According to r2SCAN, ZnCrF5 (space group C2/c) has a max. AM spin splitting of 0.07 eV, an average altermagnetic spin splitting of 0.014 eV and an energy by which the lowest altermagnetic ordering is favored over its best non-AM competitor of 0.0 meV per magnetic atom.

According to r2SCAN, gadolinium cobalt nickel silicide (GdCo₂Ni₄Si₄) (space group Amm2) has a calculated density of 7.59 g/cm3, a formation energy with respect to competing phases of 1 meV per atom, a cohesive energy Ec of 5.23 eV per atom and a density of states at the Fermi level of 0.48 per eV per atom.